Compound	Space group	System	Functional	Density of states within about 0.2 eV of the Fermi level [states/eV per atom]
(10-11) Ca4S3 surface	R-3m	3.4 Å thick film	DFT-LDA	0.499